Simulation summary

crystal, symmetry, theory, remark, ΔE_f [eV/atom], lab value
Pt5Au, Cmmm, BLYP, -, 0.0, -
LaCu4In2, I4/mmm, r2SCAN meta-GGA, -, -0.2, -
KNa3Se2, P-4m2, HSE06 hybrid DFT, doubtful: it includes the strain energy of another functional's geometry, -1.1, -
In2Ga2BN5, R3m, PET-OMat-S (machine-learned potential), -, -0.1, -
Rh3CuAl4, P4/mmm, SevenNet-0 (machine-learned potential), -, -0.9, -
Ti2PtCuAl2, P-6m2, TM, -, -0.6, -
Sc2BiSbO8, Immm, r2SCAN meta-GGA, -, -2.3, -
Mg5CdTe3Se3, Pmm2, PBEsol+D3(BJ), -, -0.9, -
Mg3S2Se, Cc, GGA-PBEsol, -, -1.3, -
W3Mo, R-3m, PET-OMat-S (machine-learned potential), -, 0.0, -
silver(I) phosphide, Pmmn, GGA-PBEsol, -, 0.2, -
PbGe2Si5, Cm, DFT-LDA, doubtful: it includes the strain energy of another functional's geometry, 0.1, -
SrCaAl4O8, F-43m, r2SCAN meta-GGA, -, -3.1, -
ScZrZn6, P-6m2, HSE06 hybrid DFT, doubtful: it includes the strain energy of another functional's geometry, -0.3, -
ScZrIn, I4mm, N12, -, -0.3, -
AlGaPSb, Pmc21, PBEsol+D3(BJ), -, -0.2, -
MgInGa4Se8, F-43m, MACE-MPA-0 (machine-learned potential), -, -0.5, -
BaSrMoWO8, I-4m2, WC, -, -2.7, -
Be2Zn5S5Te2, R3m, HSE06 hybrid DFT, -, -0.8, -
Ca2CoO3, P-3m1, GGA-PBEsol, -, -2.2, -
Nb6WPt, I4/mmm, r²SCAN+D3(BJ)+SOC, -, -0.2, -
NaBaAgSnSe4, I-4, r2SCAN meta-GGA, -, -1.1, -
LiAuMoSe4, I-4, r2SCAN meta-GGA, -, -0.4, -
Ba3Sb2, P-3m1, GGA-PBEsol, -, -1.0, Ba3Sb2 (phase not stated): formation enthalpy = -733 kJ/mol